Calculated properties

MGGAC gives Sc2SnO2 (I4/mmm, #139) a reflectance at 589 nm of 21.16 %, a refractive index at 589 nm of 2.183, an extinction coefficient at 589 nm of 0.971, a refractive index at 193 nm of 1.330 and an extinction coefficient at 193 nm of 1.111.

MN15-L gives PtBiAs (P2_13, #198) (remark: doubtful) a reflectance at 589 nm of 60.84 %, a refractive index at 589 nm of 4.141 and an extinction coefficient at 589 nm of 3.983.

PBEsol gives θ-Al2Cu (I4/mcm) a reflectance at 589 nm of 73.37 %, a refractive index at 589 nm of 3.184, an extinction coefficient at 589 nm of 5.506, a refractive index at 193 nm of 0.529 and an extinction coefficient at 193 nm of 2.125.

r2SCAN gives cubic Laves phase ZrMo2 a reflectance at 589 nm of 64.46 %, a refractive index at 589 nm of 4.282, an extinction coefficient at 589 nm of 4.505, a refractive index at 193 nm of 1.068 and an extinction coefficient at 193 nm of 2.909.